DFT results

[LAK on r2SCAN geometries] amorphous Ga-Zn-O with Ga:Zn = 1:2, Ga atom (neighbours O at 1.86, 1.93, 1.98 and 1.99 Å; nearest metal Ga at 2.83 Å; 1.75 Å from the defect) with the most spin in its sphere at an O vacancy (charge +1; the missing O was bonded to 1 Ga and 2 Zn; nearest metals Ga at 1.8 Å, Zn at 2.1 Å, Zn at 2.3 Å, Zn at 3.2 Å and Ga at 3.4 Å) (remark: a learned potential made the glass; it may ionize in a larger cell; this form is never the stable one in HSE06): s-orbital spin population in the atom's PAW sphere = 0.078 electrons, np↑ − np↓ within the atomic PAW sphere = 0.053 electrons, spin-up minus spin-down d occupation in the atom's PAW sphere = 0.007 electrons